At the HSE06 level, a neutral F vacancy in KCuF3 (Pm-3m) (40-atom cell, from the pure elements) (remark: doubtful: it includes the strain energy of another functional's geometry) shows a formation energy E_f of 1.54 eV.
According to r2SCAN, a neutral V_O center (site 5 of 5) in Fe2B2O5 (iron pyroborate) (P-1) (36-atom cell, from the pure elements) (remark: doubtful: it includes the strain energy of another functional's geometry) has a formation energy E_f of 5.63 eV.
At the SOGGA level, a neutral V_O center in Sc8C3O (R-3m) (48-atom cell, from the pure elements) (remark: doubtful: it includes the strain energy of another functional's geometry) shows a formation energy E_f of 6.64 eV.
At the PET-MAD-S 1.6 (machine-learned potential) level, a neutral Hf_Mo center in Hf2MoPd (Fm-3m) (32-atom cell, from the pure elements) shows a formation energy E_f of 1.56 eV.
According to PBEsol, a neutral Sb_Sr center in Sr2ScSbO6 (I4/m) (30-atom cell, from the pure elements) has a formation energy E_f of 6.53 eV.
At the PBEsol level, a neutral V_Ru center (site 1 of 4) in Ru4IrNiAl4 (P4mm) (40-atom cell, from the pure elements) (remark: doubtful) shows a formation energy E_f of 1.43 eV.
According to SOGGA, a neutral V_Ta center (site 1 of 2) in HfTa2NbC4 (Pmm2) (32-atom cell, from the pure elements) (remark: doubtful: it includes the strain energy of another functional's geometry) has a formation energy E_f of 5.85 eV.
At the r²SCAN+SOC level, a neutral V_B center in SrRh2B2N (I4/mmm) (30-atom cell, from the pure elements) shows a formation energy E_f of 4.16 eV.